{"compound": "SnSiO4", "space_group": "P2", "method": "GGA-PBEsol", "hole effective mass mh* harmonically averaged over directions [m0]": 5.313}
{"compound": "monoclinic AlIn₂Ga₃N₆", "space_group": "Cm, monoclinic", "method": "GGA-PBE", "hole effective mass mh* harmonically averaged over directions [m0]": 0.340}
{"compound": "trigonal ordered Si₀.₁₂₅Ge₀.₈₇₅", "space_group": "P3m1, trigonal", "method": "vdW-DF2", "enthalpy of formation [eV atom⁻¹]": 0.03}
{"compound": "germanium(II) selenide", "system": "atomically thin sheet, +6% uniaxial strain along a shortest lattice vector, other dimensions held", "method": "HSE06@PBE", "calculated bandgap energy [eV]": 1.39}